{"compound": "bare TiN(100)", "system": "recoil ejection of N from the surface, kick 25° from the outward normal at a random open azimuth to the N atom, which has 5 N-Ti bonds to the surface and is outermost, 0.71 nm² cell at 0 K, one trajectory after a recoil of 11.89 eV", "method": "r2SCAN molecular dynamics", "out-of-plane kinetic energy of the nitrogen atom at 5.01 fs [eV]": 8.78, "out-of-plane kinetic energy of the nitrogen atom at 9.64 fs [eV]": 7.22, "out-of-plane kinetic energy of the nitrogen atom at 14.8 fs [eV]": 5.24, "out-of-plane kinetic energy of the nitrogen atom at 21.84 fs [eV]": 3.23, "out-of-plane kinetic energy of the nitrogen atom at 30.16 fs [eV]": 1.95, "out-of-plane kinetic energy of the nitrogen atom at 41.08 fs [eV]": 1.25}
{"compound": "rearranged form of bare β-Si3N4(0001)", "system": "recoil ejection of N from the surface, 11.79 eV primary knock-on atom N, 0.46 Å deeper than the outermost atom, 3 N–Si bonds to the slab, directed along the normal toward vacuum, 1.50 nm² cell, 0 K, one simulation", "method": "r2SCAN molecular dynamics", "out-of-plane kinetic energy of the nitrogen atom at 67.49 fs [eV]": 0.39}